| Formula | Symmetry | System | Functional | Remark | Result |
|---|---|---|---|---|---|
| ethylcyclopentadienyl on the Ni(111) surface | - | surface cell area 0.85 nm² | optB88-vdW//rev-vdW-DF2 | not checked against measurements; a forced packing, past saturation | average formation energy per adsorbate at a coverage of 4.7 nm⁻², relative to gas-phase CH4 and H2 6.65 eV |
| TaNF3/ε-TaN(10-11) (N-terminated surface) | - | - | RPBE//rev-vdW-DF2 | the same calculation in rev-vdW-DF2 missed its lab check | formation energy relative to Ta(s), HF(g), NH3(g) and H2(g) -5.84 eV |
| cluster of 2 Ru atoms on W(110) precovered with 0.5 ML of O at threefold sites in a (2×1) pattern | - | putative ground state, reactive adsorption included | r2SCAN+rVV10 | it reacts with the surface, and a lower structure may well be missing | minimum Ru-Ru interatomic distance in the cluster 2.78 Å; d_min to surface O 1.94 Å; Bader net charge on the supported cluster (positive = electron-deficient) -0.50 e; cluster net spin magnetic moment from Hirshfeld analysis 1.4 μ_B; cluster–support adhesion energy, E_adh (gas-phase cluster fixed in the adsorbed geometry as reference, positive for binding) 8.74 eV |
| α-quartz SiO2 | #154 | pair made of an interstitial H atom and Al replacing Si, charge 0, C1 symmetry, local vibrational mode: the only one, mainly a stretch of O-H | PBEsol at r2SCAN's lattice | - | harmonic frequency 3315 cm^-1 |